Simulation summary

According to r2SCAN with spin–orbit coupling, holes in the valence band of tetragonal O8SnZr3 (space group #121) has a Seebeck coefficient at 600 K (doping 1e+18 per cm³) of 847 μV/K, a Seebeck coefficient at 600 K (doping 1e+19 per cm³) of 649 μV/K, a Seebeck coefficient at 600 K (doping 1e+20 per cm³) of 452 μV/K and a Seebeck coefficient at 600 K (doping 1e+21 per cm³) of 259 μV/K.

According to r2SCAN with spin–orbit coupling, holes in the valence band of orthorhombic Ba3CaO4 (space group #38) has a Seebeck coefficient at 600 K (doping 1e+18 per cm³) of 750 μV/K, a Seebeck coefficient at 600 K (doping 1e+19 per cm³) of 552 μV/K, a Seebeck coefficient at 600 K (doping 1e+20 per cm³) of 357 μV/K and a Seebeck coefficient at 600 K (doping 1e+21 per cm³) of 178 μV/K.

According to r2SCAN with spin–orbit coupling, electrons in the conduction band of monoclinic ClDyH2O2 (space group #11) has a Seebeck coefficient at 600 K (doping 1e+18 per cm³) of -590 μV/K, a Seebeck coefficient at 600 K (doping 1e+19 per cm³) of -392 μV/K, a Seebeck coefficient at 600 K (doping 1e+20 per cm³) of -205 μV/K and a Seebeck coefficient at 600 K (doping 1e+21 per cm³) of -74 μV/K.

According to HSE06 with spin–orbit coupling, electrons in the conduction band of monoclinic Lu2O6W (space group #13) (remark: The electrons are so heavy that they may hop rather than move in bands, which the calculation assumes) has a Seebeck coefficient at 600 K (doping 1e+18 per cm³) of -778 μV/K, a Seebeck coefficient at 600 K (doping 1e+19 per cm³) of -579 μV/K, a Seebeck coefficient at 600 K (doping 1e+20 per cm³) of -381 μV/K and a Seebeck coefficient at 600 K (doping 1e+21 per cm³) of -187 μV/K.